formula; space group; case; theory; remark; result
CuCN (copper(I) cyanide); P6mm, no. 183; +1.2% (11-20) biaxial strain; BLYP; doubtful: it relaxed to a cell whose proportions differ from the given one's by over 8%; mean electron effective mass 0.48 electron masses
RbTe; P-62m; at 0.5 GPa; DFT-HSE06; -; calculated band gap 1.21 eV
AcAgSO6; P312, no. 149; -; DFT-PBEsol; -; volume 13.0 Å³ per atom
ordered In0.8Al0.2P0.6Sb0.2As0.2; Cm, no. 8; P1 ordering, 67% unlike pairs; DFT-HSE06; -; "density 4.825 g/cm³; mean distance to the nearest neighbour 2.527 Å; lattice constant a 7.324 Å; lattice constant b 21.16 Å; lattice constant c 7.323 Å; β of the conventional cell 109.7 °"
HfV2WO10; P4, no. 75; at 10 GPa; DFT-HSE06; -; volume 11.7 Å³ per atom
Pt2PdMn3; P3m1, no. 156; -; rMS-RPBEl; not the ground state; "density of states within about 0.2 eV of the Fermi level 0.805 states/eV per atom; spin polarisation near the Fermi level -42.01 %; largest spin moment on one atom 3.953 μB"
Ni3HgAlGa; Pmmm, no. 47; -0.5% (001) biaxial strain; DFT-r2SCAN; -; "lattice constant a 2.921 Å; lattice constant b 5.724 Å; lattice constant c 9.282 Å; density 10.13 g/cm³; mean distance to the nearest neighbour 2.499 Å; shortest distance from Ga to its first shell of neighbours 2.428 Å"
CSe2 (carbon diselenide); Pbcn, no. 60; -; DFT (LDA); -; volume 25.4 Å³ per atom